Calculated properties

a-SiO2 with a surface OH coverage of 4.1 per nm², tricarbonyl(cycloheptatriene)molybdenum adsorbed on a full inhibitor layer of butylphosphonic acid (bound by BuPO3H2 + OH* → PC4H10O3* + H2O; 3.4 per nm²), less one molecule per cell,, 1.45 nm² cell, gas at 10 Pa / transition-state theory on r2SCAN+rVV10 (remark: not checked against measurements; one patch of a glass that a learned potential made; the slab has a lower form; with estimated vibrations) / log10 of the fractional coverage of physisorbed or chemisorbed intact molecules in equilibrium with the gas at 250 °C, not counting reactions: -8.7
clean W(110), bis(ethylbenzene)molybdenum adsorbed on a full inhibitor layer of ethanol (bound by EtOH → C2H5O* + ½ H2; 6.7 per nm²), less one molecule per cell,, 1.48 nm² cell, gas at 10 Pa / transition-state theory on optB88-vdW//r2SCAN+rVV10 (remark: not checked against measurements; a better pose may have been missed; the reference layer relaxed to a lower form; with estimated vibrations) / log10 of the fractional coverage of physisorbed or chemisorbed intact molecules in equilibrium with the gas at 250 °C, not counting reactions: -9.1
a-HfO2 with a surface OH coverage of 6.7 per nm², H2O adsorbed on a full inhibitor layer of benzenethiol (bound by PhSH + OH* → C6H5S* + H2O; 4.2 per nm²), 1.19 nm² cell, gas at 10 Pa / transition-state theory on optB88-vdW//r2SCAN+rVV10 (remark: r2SCAN+rVV10 missed its lab check on layers' densities and losses; one patch of a glass that a learned potential made) / log10 of the fractional coverage of physisorbed or chemisorbed intact molecules in equilibrium with the gas at 250 °C, not counting reactions: -2.7
a-Si3N4 with 4.3 F/nm² and 4.3 NH/nm², butanethiol adsorbed, 1.16 nm² cell, gas at 10 Pa / transition-state theory on ωB97M-V//r2SCAN+rVV10 (remark: not checked against measurements; one patch of a glass that a learned potential made; the slab has a lower form) / log10 of the fractional coverage of physisorbed or chemisorbed intact molecules in equilibrium with the gas at 250 °C, not counting reactions: -6.0
bare Ru(0001), tricarbonyl(1,3-cyclohexadiene)ruthenium adsorbed on a full inhibitor layer of (dimethylamino)trimethylsilane (bound by SiMe3(NMe2) → SiC5H14N* + ½ H2; 1.9 per nm²), less one molecule per cell,, 1.57 nm² cell, gas at 10 Pa / transition-state theory on rev-vdW-DF2//r2SCAN+rVV10 (remark: not checked against measurements; the inhibitors move aside, over an unknown barrier; with estimated vibrations) / log10 of the fractional coverage of physisorbed or chemisorbed intact molecules in equilibrium with the gas at 250 °C, not counting reactions: 0.0
a-Al2O3 with a surface OH coverage of 7.2 per nm², ethanethiol adsorbed, 1.11 nm² cell, gas at 10 Pa / transition-state theory on ωB97M-V//r2SCAN+rVV10 (remark: not checked against measurements; one patch of a glass that a learned potential made; the slab has a lower form) / log10 of the fractional coverage of physisorbed or chemisorbed intact molecules in equilibrium with the gas at 250 °C, not counting reactions: -5.5
clean Mo(110), bis(ethylcyclopentadienyl)ruthenium adsorbed on a full inhibitor layer of butanal (bound by butanal → C4H7O* + ½ H2; 5.9 per nm²), 1.54 nm² cell, gas at 10 Pa / transition-state theory on r2SCAN+rVV10 (remark: not checked against measurements; with estimated vibrations) / log10 of the fractional coverage of physisorbed or chemisorbed intact molecules in equilibrium with the gas at 250 °C, not counting reactions: -9.3
bare (100) face of TiN, MoO2Br2 adsorbed on a full inhibitor layer of aniline (bound by aniline → C6H6N* + ½ H2; 4.5 per nm²), less one molecule per cell,, 1.78 nm² cell, gas at 10 Pa / transition-state theory on r2SCAN+rVV10 (remark: not checked against measurements; with estimated vibrations) / log10 of the fractional coverage of physisorbed or chemisorbed intact molecules in equilibrium with the gas at 400 °C, not counting reactions: 0.0
hydroxylated m-ZrO2(-111) surface (4.5 bridging OH/nm²), trichloro(cyclopentadienyl)hafnium adsorbed, 1.33 nm² cell, gas at 10 Pa / transition-state theory on rev-vdW-DF2//r2SCAN+rVV10 (remark: not checked against measurements; includes a rearrangement of the surface) / log10 of the fractional coverage of physisorbed or chemisorbed intact molecules in equilibrium with the gas at 250 °C, not counting reactions: 0.0
clean (001) surface of C54-type TiSi2, tricarbonyl(trimethylenemethane)ruthenium adsorbed on a full inhibitor layer of acetylacetone (enol) (bound by Hacac → C5H7O2* + H*; 2.6 per nm²), less one molecule per cell,, 1.57 nm² cell, gas at 10 Pa / transition-state theory on rev-vdW-DF2//r2SCAN+rVV10 (remark: not checked against measurements; the slab has a lower form; with estimated vibrations) / log10 of the fractional coverage of physisorbed or chemisorbed intact molecules in equilibrium with the gas at 250 °C, not counting reactions: -1.1
clean Cu(111), RuO4 adsorbed on a full inhibitor layer of diethyl sulfide (bound by Et2S → C4H9S* + ½ H2; 2.7 per nm²), less one molecule per cell,, 1.48 nm² cell, gas at 10 Pa / transition-state theory on optB88-vdW//r2SCAN+rVV10 (remark: not checked against measurements; with estimated vibrations) / log10 of the fractional coverage of physisorbed or chemisorbed intact molecules in equilibrium with the gas at 250 °C, not counting reactions: 0.0